[r2SCAN] ZrTi3C4 (space group Cmmm): density of states within about 0.2 eV of the Fermi level = 0.133 states/eV per atom
[PET-OMat-S (machine-learned potential)] InGa3TlSb5 (space group R3m): formation energy = -0.1 eV per atom
[PBEsol+D3(BJ)] orthorhombic SnZn3Ba2 (space group No. 25): formation energy = -0.3 eV per atom
[r2SCAN+D3(BJ)] orthorhombic VCa2O3 (space group No. 71), +0.8% axial strain in the [010] direction: volume = 12 Å³ per atom
[HSE06] rhombohedral ordered Mg0.25Hg0.25Zn0.5S (space group No. 160), ε_biax = +1.2% in the (0001) plane: strain normal to the (0001) plane = -0.853 %
[WC] Ti2TaNbCu8 (space group C2/m), +2% biaxial strain in the (010) plane: density of states within about 0.4 eV of the Fermi level = 0.454 states/eV per atom
[GW (G0W0 from r2SCAN)] Sr3Be3SbAs2H3 (space group R3): calculated band gap = 2.4 eV
[HSE06] orthorhombic AlMoNb2 (space group No. 40), keeping the W2MoAl lattice: density of states within about 0.2 eV of the Fermi level = 0.764 states/eV per atom
[PBEsol] monoclinic Sn4Au3 (space group No. 12): lowest optical phonon at the zone centre (negative if imaginary) = 29.82 cm⁻¹
[PBEsol] tetragonal HfLaAs (space group No. 129): resistivity times mean free path, ρλ (in the basal plane) = 25.66 10⁻¹⁶ Ω m², resistivity times mean free path, ρλ (along c) = 34.82 10⁻¹⁶ Ω m², Poisson's ratio (Hill average) = 0.326, longitudinal speed of sound in a polycrystal = 3.781 km/s, transverse speed of sound in a polycrystal = 1.920 km/s, elastic Debye temperature = 223.5 K
[GFN1-xTB (tight binding)] hexagonal TiO (space group No. 189), ε_biax = -1.6% in the (10-10) plane: density of states within about 0.2 eV of the Fermi level = 0.845 states/eV per atom, energy relative to the unstrained cell = 4.387 meV/atom, mean in-plane stress, positive in tension = -4.932 GPa
[M06-SX] HgGePAs (space group I212121): calculated band gap = 0.4 eV